Simulation summary

- monoclinic lanthanum tantalate in P2₁/c, nitrogen-on-oxygen substitution, site 4e at 0.33 0.67 0.95: r2SCAN with HSE06 band edges emission width at 300 K (electron capture at charge 0) 0.65 eV
- Zn₅SeS₄ in I-4m2, sulfur vacancy, site 4f at 0 0.5 0.65: r2SCAN with HSE06 band edges emission width at 300 K (hole capture at charge +1) 0.56 eV
- vacancy-ordered double perovskite cesium hexaiodotellurate, niobium-on-tellurium substitution: r2SCAN+rVV10 with HSE06 band edges emission width at 300 K (electron capture at charge +1) 0.27 eV
- P2Te2O9 in Cc, Sn on Te's site, site 4a at 0.03 0.47 0.06: r2SCAN with HSE06 band edges (remark: further charges may be stable) emission width at 300 K (hole capture at charge -1) 0.83 eV
- BaPt2S3 in P41212, V on Pt's site: r2SCAN with HSE06 band edges (remark: further charges may be stable) emission width at 300 K (electron capture at charge +1) 0.43 eV
- barium tetragermanate-type BaSi₄O₉ in P321, potassium-on-barium substitution: r2SCAN with HSE06 band edges (remark: further charges may be stable) emission width at 300 K (electron capture at charge 0) 0.88 eV
- Sr₃BaO₄ in Cmmm, oxygen self-interstitial: r2SCAN with HSE06 band edges (remark: further charges may be stable) emission width at 300 K (hole capture at charge -2) 0.64 eV
- MgBa₂B₆O₁₂ in R-3, nitrogen-on-oxygen substitution, site 18f at 0.05 0.22 0.41: r2SCAN with HSE06 band edges emission width at 300 K (electron capture at charge 0) 0.95 eV